Simulation summary

formula & case & theory & remark & result \\
\hline
substrate-free ZrO2 film 7 cation layers thick, cut parallel to the (101) plane of the monoclinic P21/c crystal & no adsorbates & r2SCAN+rVV10 & not checked against measurements & average Bader charge on the cations of cation plane 1, counting inwards from the surface (mean of the two sides) 2.57 e; average Bader charge on the cations of cation plane 2, counting inwards from the surface (mean of the two sides) 2.66 e; average Bader charge on the cations of cation plane 3, counting inwards from the surface (mean of the two sides) 2.67 e; average Bader charge on the cations of cation plane 4, counting inwards from the surface (mean of the two sides) 2.67 e \\
substrate-free HfO2 film 2 cation layers thick, cut parallel to the (001) plane of the monoclinic P21/c crystal & in-plane cell optimized, areas taken as A0 (as cut), no surface passivation & r2SCAN+rVV10 & not checked against measurements; the film left that phase as it relaxed, and what it became depends on the search & average Bader charge on the cations of cation plane 1, counting inwards from the surface (mean of the two sides) 2.58 e \\
vacuum-separated Hf0.5Zr0.5O2 (101) slab containing 8 cation planes and constructed from the non-centrosymmetric orthorhombic structure (space group Pca2_1) & polar axis c, Hf and Zr in alternate planes, with 1 × (O²⁻ added on the positive face and O²⁻ taken off on the negative face) per 37 Å² cell & r2SCAN+rVV10 & not checked against measurements; it may have no barrier to the lower form; only metastable & mean Bader charge of the cations in cation layer 1 from the face the polarization points toward 2.57 e; mean Bader charge of the cations in cation layer 2 from the face the polarization points toward 2.65 e; mean Bader charge of the cations in cation layer 3 from the face the polarization points toward 2.66 e; mean Bader charge of the cations in cation layer 4 from the face the polarization points toward 2.67 e; mean Bader charge of the cations in cation layer 5 from the face the polarization points toward 2.66 e; mean Bader charge of the cations in cation layer 6 from the face the polarization points toward 2.65 e \\